DFT results

compound; symmetry; case; theory; magnetic moment [μB per atom]
VAlBi; P3112; (0001) surface, 4.8 Å film; vdW-DF-cx; 0.04